{"formula": "hcp nickel", "xc": "DFT-LDA", "remark": "doubtful", "Fermi-surface average of v_F [10⁵ m/s]": 2.085}
{"formula": "hexagonal palladium(II) selenide (PdSe)", "sg": "P6₃/mmc", "case": "+2% uniaxial strain parallel to [0001]", "xc": "DFT (PBE)", "Fermi-surface average of v_F [10⁵ m/s]": 4.278, "strain energy per atom [meV per atom]": 2.061, "σ (uniaxial, tension positive) [GPa]": 1.726}
{"formula": "B11 TiCu", "xc": "WC", "remark": "doubtful", "Fermi-surface average of v_F [10⁵ m/s]": 3.869}
{"formula": "LaIn3", "sg": "Pm-3m", "xc": "DFT (PBE)", "remark": "doubtful", "Fermi-surface average of v_F [10⁵ m/s]": 5.916}
{"formula": "CsCl-type CoFe", "xc": "DFT (PBE)", "remark": "doubtful", "Fermi-surface average of v_F [10⁵ m/s]": 3.432}
{"formula": "trigonal EuGeN₂", "sg": "P3m1", "xc": "DFT (PBE)", "Fermi-surface average of v_F [10⁵ m/s]": 0.914, "highest spin magnetic moment among all atomic sites [Bohr magnetons]": 6.369}
{"formula": "rhombohedral Pb₂CGe", "sg": "R3m", "case": "+5.4% shear deformation between [0001] and [11̄00]", "xc": "SCAN", "remark": "doubtful", "Fermi-surface average of v_F [10⁵ m/s]": 8.219}
{"formula": "NiAgCu", "sg": "P3m1", "xc": "PW91", "remark": "doubtful", "Fermi-surface average of v_F [10⁵ m/s]": 4.767}
{"formula": "L11 NiCu", "sg": "R3̄m", "case": "biaxially strained by -2.4% in the (0001) plane", "xc": "DFT-LDA", "Fermi-surface average of v_F [10⁵ m/s]": 3.820}
{"formula": "CsCl-type MgPd", "sg": "Pm-3m", "xc": "DFT (PBE)", "remark": "doubtful", "Fermi-surface average of v_F [10⁵ m/s]": 6.164}
{"formula": "rhombohedral V₂CSi", "sg": "R3̄m", "case": "+2.25% biaxial strain parallel to (0001), zero out-of-plane strain", "xc": "PW91", "Fermi-surface average of v_F [10⁵ m/s]": 2.879}
{"formula": "hexagonal NiPd", "sg": "P6̄m2", "xc": "DFT (PBEsol)", "remark": "doubtful", "Fermi-surface average of v_F [10⁵ m/s]": 2.029}